bare monoclinic ZrO2(-111), surface Zr atom (bonded to 6 O, and to O of the adsorbate; 1.3 Å below the adsorbate-free surface's top heavy atom; one of 2 alike) beside reacted HCOOH (split into CHO2 (on Zr) and H (on O)), coverage 0.75 per nm² / r2SCAN on r2SCAN+rVV10 geometries (remark: other products may be lower) / Bader charge of Zr (ground state) 2.66 e / Bader charge of Zr (with the core hole, counting its charge) 2.71 e / range of the initial-state Zr 3d5/2 shifts over the like atoms (highest less lowest) 0.15 eV
Pca21-phase HfO2 in which Ce fills adjacent cation planes normal to a in turn, on 12.5% of the cation sites, stress-free, Hf28Ce4O64 cell, single domain, axis 1 the long one and 3 along the polarization as counted from fluorite / r2SCAN+rVV10 (remark: not checked against measurements) / elastic constant C44 93 GPa / elastic constant C55 91 GPa / elastic constant C66 127 GPa
H2 adsorbed on silicon-terminated C54-TiSi2(111) after deposition of 8.8 at./nm² of silicon, 1.36 nm² cell / optB88-vdW//rev-vdW-DF2 (remark: the same calculation in rev-vdW-DF2 missed its lab check on clean surfaces) / adsorption energy (negative if bound) -0.07 eV / change in adsorption energy from the clean surface (positive if weaker) -0.01 eV
K adatom on free-standing 1L 1H-MoTe2 with one top-face Te atom exchanged for O / rev-vdW-DF2 on r2SCAN+rVV10 geometries (remark: not checked against measurements) / barrier to pass through the sheet from where it lands (from above) 5.21 eV / barrier to pass through the sheet from where it lands (from below) 4.55 eV
gaseous Si(OEt), name: ethoxosilicon / B2GP-PLYP-D3(BJ)//ωB97X-D3(BJ) (remark: not checked against measurements) / vertical ionization energy 6.56 eV / adiabatic ionization energy 6.03 eV / vertical electron affinity 0.22 eV / adiabatic electron affinity 0.37 eV / anion vertical detachment energy 0.49 eV
amorphous Al2O3 surface with an OH density of 7.2 nm⁻², reaction [C6H6N]* + MoCl5 → Cl* + [C6H6N]MoCl4 at a full inhibitor layer of aniline (bound by aniline + OH* → C6H6N* + H2O; 4.5 per nm²), 1.11 nm² cell, gas at 10 Pa / transition-state theory on rev-vdW-DF2//r2SCAN+rVV10 (remark: not checked against measurements; a higher saddle may lie on the way; from a constrained structure, not a true saddle; one patch of a glass that a learned potential made; the constraint may raise the top; the slab has a lower form; with estimated vibrations) / log10 of the net rate per site in s⁻¹, ignoring competing reactions (250 °C) -24.6 / log10 of the net rate per site in s⁻¹, ignoring competing reactions (400 °C) -19.6 / log10 of the net rate per site in s⁻¹, ignoring competing reactions (550 °C) -16.5
gas-phase reaction [Al(iPr)3]2 → 2 Al(iPr)3 / ωB97M-V//PBE0-D3(BJ) / dissociation enthalpy at 298 K 94.5 kJ/mol / Gibbs energy of reaction at 298 K and 1 bar 13 kJ/mol / Gibbs energy of reaction at 500 K and 1 bar -38 kJ/mol / Gibbs energy of reaction at 700 K and 1 bar -86 kJ/mol
(Al, W) co-doped monoclinic Hf0.5Zr0.5O2 (P21/c) with 12.5% Al and 6.25% W on the cation sites, stress-free, one quasi-random Hf13Zr13Al4W2O64 cell / r2SCAN+rVV10 / density 7.659 g/cm³ / effective polar phonon frequency 327 cm-1
wurtzite gallium nitride in No. 186, Si-for-N substitution, in its lowest form at each charge / HSE06 (remark: not checked against measurements) / change in formation energy at a hydrostatic volume change of -1.5% (charge -1, Fermi level at the valence band top) 352 meV / change in formation energy at a hydrostatic volume change of +1.5% (charge -1, Fermi level at the valence band top) -346 meV / change in formation energy at -2% biaxial strain in the (001) plane (charge -1, Fermi level at the valence band top) 618 meV / change in formation energy at +2% biaxial strain in the (001) plane (charge -1, Fermi level at the valence band top) -757 meV / change in formation energy at -1% strain under uniaxial stress along [100] in the most favourable orientation (charge -1, Fermi level at the valence band top) 66 meV / change in formation energy at +1% strain under uniaxial stress along [100] in the most favourable orientation (charge -1, Fermi level at the valence band top) -144 meV
ordered In0.75Al0.25As in No. 215, Ru at an interstitial site, an ordered alloy / DD-RSH-CAM (remark: a lower state may be missing; this method missed its lab check on levels) / zero phonon line (hole capture at charge 0) 0.60 eV
amorphous SiO2 surface with an OH density of 4.1 nm⁻², reaction O-H* + Ru(EtCp)2 → O-Ru(EtCp)* + EtCpH (Ru(EtCp)2 = bis(ethylcyclopentadienyl)ruthenium) at a full inhibitor layer of 2,2,6,6-tetramethyl-3,5-heptanedione (enol) (bound by Hthd + OH* → C11H19O2* + H2O; 1.4 per nm²), less one molecule per cell,, 1.45 nm² cell, gas at 10 Pa / transition-state theory on r2SCAN+rVV10 (remark: not checked against measurements; one patch of a glass that a learned potential made; the product can fall back, so it assumes a further step that takes 1 s; the slab has a lower form; with estimated vibrations) / log10 of the net rate per site in s⁻¹, ignoring competing reactions (150 °C) -10.8 / log10 of the net rate per site in s⁻¹, ignoring competing reactions (250 °C) -11.5 / log10 of the net rate per site in s⁻¹, ignoring competing reactions (350 °C) -11.9
NbIr in P4/mmm / HSE06 (remark: not checked against measurements; the lattice has imaginary phonons at 295 K in one or more functionals) / ballistic conductance per area (across the (001) plane) 1.09 ×10¹⁵ S/m² / ballistic conductance per area (across the (100) plane) 1.16 ×10¹⁵ S/m² / ballistic conductance per area (across the (110) plane) 1.29 ×10¹⁵ S/m² / ballistic conductance per area (across the (101) plane) 1.25 ×10¹⁵ S/m² / ballistic conductance per area (across the (111) plane) 1.30 ×10¹⁵ S/m² / ballistic conductance per area (mean over all planes) 1.25 ×10¹⁵ S/m²
BPSG dielectric containing three boron and two phosphorus atoms per 14 silicon atoms (represented by Si28B6P4O75), one H2O molecule, at one cell's lowest site, centred 1.93 Å from the nearest atom of the undisturbed glass, closest contact H to O 1.36 Å, at rest / r2SCAN+rVV10 (remark: the glass is a bond-switching model) / Bader charge of the molecule -0.03 e / longest bond length in the molecule 1.046 Å / largest displacement of an atom of the glass 0.31 Å / strain energy of the glass 1.36 eV
Cl atom elimination from TiFCl upon gas-phase electron capture to leave the TiF⁻ anion / B2GP-PLYP-D3(BJ)//ωB97X-D3(BJ) (remark: not checked against measurements) / thermochemical threshold energy at 0 K 4.08 eV
molecular O2 trapped interstitially in an amorphous In/Ga/Zn oxide, In:Ga:Zn = 2:1:1, at a site beside a void where it rests at charge 0 as a triplet O2 molecule, with O bonded to no metal, and O bonded to no metal / HISS (remark: a learned potential made the glass; not checked against measurements, and a related check on crystals missed; one site in one model) / effective correlation energy U 0.44 eV
β-Si3N4(0001) surface terminated with 6.0 OH nm⁻² and 6.0 NH nm⁻², MoO2Cl2 adsorbed on a full inhibitor layer of (dimethylamino)trimethylsilane (bound by SiMe3(NMe2) + H* → SiC3H9* + C2H7N; 2.0 per nm²), 1.50 nm² cell / transition-state theory on HSE06-D3(BJ)//r2SCAN+rVV10 (remark: not checked against measurements; the slab has a lower form; with estimated vibrations) / log10 of the rate constant of molecular desorption in s⁻¹ (250 °C) 13.0
clean AlN(0001) slab with Al adatoms in 2×2 periodicity, reaction Al(CH3)3(g) → Al(CH3)2* + CH3* (dissociative adsorption; Al(CH3)2 goes to the Al rest atom and CH3 to the Al adatom) at an adatom and the nearest rest atom (bare Al and bare Al), 1.00 nm² cell / HSE06-D3(BJ)//r2SCAN+rVV10 (remark: its k-points omit Γ, so the gap may be too wide) / computed gap of the thin slab with its surface states (before the step) 1.88 eV / highest occupied level of the slab (before the step, relative to vacuum) -4.66 eV / lowest unoccupied level of the slab (before the step, relative to vacuum) -2.78 eV / computed gap of the thin slab with its surface states (with the products adsorbed) 1.39 eV
Si(100)-(2×1), with one Cl on each dimer atom, after replacing 1.7 Cl per nm² by F, 1.18 nm² cell / r2SCAN+rVV10 / mean Bader charge before the modification (surface Si bonded to 1 F of the added atoms) 0.74 e / mean Bader charge after the modification (surface Si bonded to 1 F of the added atoms) 0.90 e / mean length of the intact back bonds to Si before the modification (surface Si bonded to 1 F of the added atoms) 2.377 Å / mean length of the intact back bonds to Si after the modification (surface Si bonded to 1 F of the added atoms) 2.376 Å
amorphous In-Ga oxide (In:Ga = 3:1), O atom (bonded to 3 In at 2.02 to 2.09 Å), defect-free, quenched sample 1 / LAK on r2SCAN geometries (remark: such values missed their lab check; a learned potential made the glass) / quadrupole coupling C_Q of ¹⁷O 4.05 MHz
pair of neutral Lu and W atoms in vacuum, lowest electronic state found, relative to the separate atoms / scalar-relativistic ωB97M-V (remark: not checked against measurements) / interaction energy (0.9 Å apart) 434.1 eV / interaction energy (1 Å apart) 256.3 eV
Ni (nickel) in No. 225, foreign Ag atom on the (111) crystal face, unreconstructed, with the B step (close-packed, with a triangular microfacet), on the vicinal (332) surface with terraces 11.3 Å wide, one Ag per 7.3 Å of step, with Ag attached to the step as an adatom / PBEsol / magnetic moment of Ag 0.0 μB
thermal ABC-type ALD of WSi2 (A = WF6, B = SiHCl3, C = H2) on Si-terminated tetragonal WSi2(112), doses: 10 Pa for 2 s then 100 Pa for 10 s then 100 Pa for 10 s, with 5 s purges / a mean-field microkinetic model on rev-vdW-DF2 (worse than guessing on published processes) (remark: this model missed its lab check; some by-products' volatility is assumed; saturation is unsure, as dense layers rebuild the surface; no growth of WSi2; that may be false, as this functional puts deposition too far uphill; not yet steady) / net Si growth per cycle (100 °C) 0.00 atoms/nm² / net W growth per cycle (100 °C) 0.00 atoms/nm² / net Si growth per cycle (200 °C) 0.00 atoms/nm² / net W growth per cycle (200 °C) 0.0069 atoms/nm²
the reaction RhCl* → Rh* + Cl* on Si-terminated MnP-type RhSi(011) (axes b < a < c) / rev-vdW-DF2 (remark: this method puts whole depositions too far uphill) / reaction energy (each species adsorbed separately) 0.05 eV
the gas-phase reaction Si(OMe)4 + H2S → Si(OMe)3(SH) + MeOH / transition-state theory on ωB97M-V//PBE0-D3(BJ) (remark: not checked against measurements; the barrier from the reactants' complex may be much higher) / log10 of the rate per molecule in s⁻¹ under 100 Pa of the co-reactant (200 °C) -12.3 / log10 of the rate per molecule in s⁻¹ under 100 Pa of the co-reactant (300 °C) -9.8 / log10 of the rate per molecule in s⁻¹ under 100 Pa of the co-reactant (400 °C) -8.0
zinc-blende Si0.5Ge0.5 in No. 216, H at an interstitial site, an ordered alloy, charge 0, spin 1/2, about C3v symmetry, nucleus: Si with 4 Ge at 2.40 to 2.41 Å, 6.11 Å from the atom with the most spin, mean of 3 alike / PBEsol on HSE06 geometries (remark: this charge is never the stable one; probably depends on the cell's size; sensitive to the k-mesh) / net spin on the atom (in its Voronoi cell) 0.008 electrons
amorphous InGaZnO4 cooled from the melt at 270 K/ps, O atom (bonded to 1 Ga and 2 Zn at 1.80 to 1.93 Å), defect-free, quenched sample 7 / r2SCAN (remark: such values missed their lab check; a learned potential made the glass) / quadrupole coupling C_Q of ¹⁷O 5.57 MHz / field-gradient asymmetry η 0.38
gas-phase dissociative electron attachment e⁻ + Ru(allyl)I(CO)3 → Ru(allyl)I(CO)2⁻ + CO / B2GP-PLYP-D3(BJ)//ωB97X-D3(BJ) (remark: not checked against measurements) / thermochemical threshold energy at 0 K -0.49 eV
Al0.83Sc0.17N in the NaCl (B1) structure containing 4.17% lutetium on the metal sites, stress-free, one quasi-random Al38Sc8Lu2N48 cell / r2SCAN+rVV10 (remark: the same calculation in HSE06 missed its lab check) / computed band gap (counting any defect levels) 2.1 eV
F in fcc Rh (at the Σ5 (001) twist GB), substituting for Rh, 2.77 solute atoms per nm² / r2SCAN (remark: the solute changed the boundary's structure) / shortest F-Rh distance 2.07 Å / Bader charge of the F solute -0.68 e / expansion normal to the boundary, relative to the clean one -0.05 Å
near-interfacial V_O defect with one S atom added, a-HfO2 on a-In3GaZn2O8, 0.1 Å into the amorphous HfO2 from interface 1 / r2SCAN (remark: one site in one model; a lower structure may be missing; includes a wider rearrangement of the stack; not checked against measurements) / passivation reaction energy (negative if exothermic) exchanging atoms with orthorhombic S8 (Fermi level at mid-gap of amorphous In3GaZn2O8) 1.50 eV / passivation reaction energy (negative if exothermic) from H2S, releasing H2 (Fermi level at mid-gap of amorphous In3GaZn2O8) 1.78 eV
gas-phase electron-impact dissociative ionization e + TaO2H → Ta(O)H⁺ + O + 2e / B2GP-PLYP-D3(BJ)//ωB97X-D3(BJ) (remark: not checked against measurements; a ground state's spin is unsure) / thermochemical threshold energy at 0 K 15.01 eV
CO* -> C* + O* on Si-terminated NbSi2(10-12) / optB88-vdW//rev-vdW-DF2 (remark: not checked against measurements; the surface itself rearranges) / reaction energy (each species adsorbed separately) -1.15 eV